α-cristobalite SiO2(101) surface with 4.9 single silanol groups per nm², W atom (in F4HO2W; bonded to 4 F and O, and to O of the surface) of the adsorbed product of the step O-WF5* + H2O2 → O-WF4(OOH)* + HF (earlier: WF6 binds at O-H and loses F as HF), surface coverage 0.61 nm⁻² by PBEsol ΔSCF on r²SCAN+rVV10 geometries (remark: not checked against measurements; the product may have lower forms; less sure, as electrons probably drifted into a level that the hole pulls down; less sure for a transition metal in a compound) => core-level W 4f7/2 binding-energy shift (relative to W bonded to 6 F in gaseous WF6) -2.93 eV
hydroxyl-covered MgO(111) bearing 13.1 bridge-bonded OH per nm², W atom (in F5W; bonded to 5 F, and to O of the surface) of reacted WF6 (split into F5OW (with O from the slab, with no bond to the surface) and F (on Mg)), surface coverage 1.09 nm⁻² by r²SCAN ΔSCF on r²SCAN+rVV10 geometries (remark: not checked against measurements; other products may be lower; less sure, as electrons probably drifted into a level that the hole pulls down; less sure for a transition metal in a compound) => core-level W 4f7/2 binding-energy shift (relative to W bonded to 6 F in gaseous WF6) -5.97 eV, final-state (screening) part of the W 4f7/2 shift (relative to W bonded to 6 F in gaseous WF6) -1.11 eV
bare NiSi(010), in the setting Pnma, whose b is the shortest axis, W atom (in Cl4W; bonded to 4 Cl, and to Si and Ni of the surface) of reacted WCl5 (split into Cl4W (on Ni and Si) and Cl (on Si)), coverage 0.89 per nm² by r²SCAN ΔSCF on r²SCAN+rVV10 geometries (remark: not checked against measurements; the thin slab distorts; the surface is metastable, as it has a lower form; other products may be lower; about the mean of a spin-split line; less sure for a transition metal in a compound) => core-level W 4f7/2 binding-energy shift (relative to W bonded to 6 F in gaseous WF6, after adding the adsorbate-free surface's work function) -9.17 eV, initial-state part of the W 4f7/2 shift (relative to W bonded to 6 F in gaseous WF6, after adding the adsorbate-free surface's work function) -5.08 eV, final-state (screening) part of the W 4f7/2 shift (relative to W bonded to 6 F in gaseous WF6, after adding the adsorbate-free surface's work function) -4.09 eV
adsorbate-free Rh (111) facet, W atom (in F5W; bonded to 5 F, and to Rh of the surface) of the adsorbed product of the step WF6 → WF5* + F*, surface coverage 1.01 nm⁻² by r²SCAN ΔSCF on r²SCAN+rVV10 geometries (remark: not checked against measurements; the product may have lower forms; less sure for a transition metal in a compound) => core-level W 4f7/2 binding-energy shift (relative to W bonded to 6 F in gaseous WF6, after adding the adsorbate-free surface's work function) -6.48 eV, initial-state part of the W 4f7/2 shift (relative to W bonded to 6 F in gaseous WF6, after adding the adsorbate-free surface's work function) -2.30 eV, final-state (screening) part of the W 4f7/2 shift (relative to W bonded to 6 F in gaseous WF6, after adding the adsorbate-free surface's work function) -4.18 eV
adsorbate-free W (110) facet, W atom (in F3W; bonded to 3 F, and to 2 W of the surface) of the adsorbed product of the step WF4* → WF3* + F* (earlier: WF6 dissociates at its bond to F, then the fragment gives F to the face), surface coverage 0.88 nm⁻² by RPBE ΔSCF on r²SCAN+rVV10 geometries (remark: not checked against measurements; the product may have lower forms; less sure for a transition metal in a compound) => core-level W 4f7/2 binding-energy shift (relative to W bonded to 6 F in gaseous WF6, after adding the adsorbate-free surface's work function) -8.58 eV